[r2SCAN+rVV10] (100)-oriented NaPrTe2 surface (Fd-3m, cubic): surface energy = 0.43 J/m2
[r2SCAN+rVV10] La4Zn2O (Fd-3m), (211) surface: surface energy = 1.11 J/m2
[r²SCAN] (310)-oriented LiSr8 surface (I4/mmm, tetragonal) (remark: perhaps lowered by a distortion): surface energy = 0.38 J/m2
[r2SCAN+rVV10] (101)-oriented BaS3Te surface (Pnma, orthorhombic): surface energy = 0.39 J/m2